NbTiSi2As2 [P4mm] by HISS → calculated energy band gap 0.00 eV